Compound  Space group  Theory  Result
BaLa2Se4  I-42d  r2SCAN and r2SCAN+rVV10  refractive index n$_{⊥}$ for polarisation normal to c 2.742; refractive index for polarisation parallel to the c-axis 2.702
C$_{5}$H$_{9}$N$_{2}$O$_{8}$Y  C222$_{1}$  r2SCAN meta-GGA  n$_{a}$ 1.574; refractive index for light polarized along the b axis 1.611; refractive index for polarisation parallel to the c-axis 1.537
IOF$_{3}$ (iodosyl trifluoride)  P2$_{1}$2$_{1}$2$_{1}$  r2SCAN meta-GGA  n$_{a}$ 1.754; refractive index for light polarized along the b axis 1.663; refractive index for polarisation parallel to the c-axis 1.745
LaCoSeO$_{6}$  P312  r2SCAN and r2SCAN+U  refractive index n$_{⊥}$ for polarisation normal to c 2.247; refractive index for polarisation parallel to the c-axis 2.030
Bi2GeO5  Cm  r2SCAN meta-GGA  refractive index for light polarized at θ = 14° from z and φ = 0° from x 1.948; refractive index for light polarized at θ = 76° from z and φ = 180° from x 2.185; refractive index for light polarized along the b axis 2.235
CdIn4P4Se  R3m  r2SCAN and r2SCAN+rVV10  refractive index n$_{⊥}$ for polarisation normal to c 3.018; refractive index for polarisation parallel to the c-axis 3.017
Mg$_{2}$ZnS$_{3}$  Cc  r2SCAN meta-GGA  refractive index for light polarized along the b axis 2.056; refractive index for light polarized at θ = 64° from z and φ = 0° from x 2.057; refractive index for light polarized at θ = 26° from z and φ = 180° from x 2.066
ordered In$_{0.125}$Al$_{0.875}$N  Cm  r2SCAN meta-GGA  refractive index for light polarized along the b axis 2.107; refractive index for light polarized at θ = 3° from z and φ = 180° from x 2.110; refractive index for light polarized at θ = 87° from z and φ = 0° from x 2.148
AuAl5Te8  P-42m  r2SCAN and r2SCAN+rVV10  refractive index n$_{⊥}$ for polarisation normal to c 2.815; refractive index for polarisation parallel to the c-axis 2.876
Ga$_{2}$Te$_{5}$ (digallium pentatelluride)  Cmc2$_{1}$  r2SCAN meta-GGA  n$_{a}$ 4.205; refractive index for light polarized along the b axis 3.157; refractive index for polarisation parallel to the c-axis 3.366
Na$_{3}$VO$_{4}$·3H$_{2}$O  R3  r2SCAN meta-GGA  refractive index n$_{⊥}$ for polarisation normal to c 1.616; refractive index for polarisation parallel to the c-axis 1.647
WO2F2  Pmc21  r2SCAN meta-GGA  n$_{a}$ 1.383; refractive index for light polarized along the b axis 1.719; refractive index for polarisation parallel to the c-axis 1.744
Sb$_{3}$AsS$_{6}$  Cmc2$_{1}$  r2SCAN and r2SCAN+rVV10  n$_{a}$ 2.896; refractive index for light polarized along the b axis 2.902; refractive index for polarisation parallel to the c-axis 2.847
ordered Mg$_{0.8}$Cd$_{0.2}$Se  P3m1  r2SCAN and r2SCAN+rVV10  refractive index n$_{⊥}$ for polarisation normal to c 2.141; refractive index for polarisation parallel to the c-axis 2.149
MgCdTe2  Pmc21  r2SCAN and r2SCAN+rVV10  n$_{a}$ 2.445; refractive index for light polarized along the b axis 2.431; refractive index for polarisation parallel to the c-axis 2.455
Li$_{2}$SeO$_{4}$·H$_{2}$O  P2$_{1}$  r2SCAN meta-GGA  refractive index for light polarized at θ = 56° from z and φ = 0° from x 1.513; refractive index for light polarized at θ = 34° from z and φ = 180° from x 1.531; refractive index for light polarized along the b axis 1.550